First-principles data

formula  theory  remark  segregation energy from the same defect in bulk NiSi (negative if bound) [eV]
diffusion of the pair of substitutional Sn and a vacancy on Ni sites along the (110) twin boundary in MnP-type NiSi  DFT-PBEsol  not checked against measurements; the defect's lowest form includes an antisite, and might come apart  -1.08